Computed values

CdSiN2 (I-4m2, #119) by rev-vdW-DF2 -> density of states within about 0.2 eV of the Fermi energy 0.118 states/eV per atom
AgIrMo5Ti (Pmm2, #25) by LDA -> density of states within about 0.2 eV of the Fermi energy 1.103 states/eV per atom
K2Rb2SeSO6 (P3m1) by SevenNet-0 (machine-learned potential) -> cell volume per atom 21.2 Å3/atom
In3AlN4 (Amm2) by PBEsol (remark: without LO-TO splitting) -> highest optical phonon frequency at Γ 626 cm⁻¹
Sc3WZn2 (P4/mmm) by r²SCAN -> lattice parameter along the a axis 3.238 Å, length of lattice vector c 10.60 Å, density 6.716 g/cm^3, nearest-neighbor distance averaged over all atoms 2.882 Å, average distance d_avg from Sc to the 8 nearest atoms 2.892 Å
Pd5PtAs (P4/mmm, #123) by r²SCAN -> cell volume per atom 15.6 Å3/atom
Nb2WZrN4 (P3m1, #156) by PBEsol (remark: without LO-TO splitting) -> highest optical phonon frequency at Γ 651 cm⁻¹
AgPN2 (I-42d, #122) by HSE06 -> calculated direct gap E_g,dir 4.158 eV